DFT results

## TiNb2Sn (Ama2, No. 40)
r2SCAN results
DOS at the Fermi level (SOC included): 1.27 per eV per atom